Calculations on perovskite calcium manganite (011) in Pnma with DFT (r2SCAN) yield a surface energy γ of 1.49 J m⁻².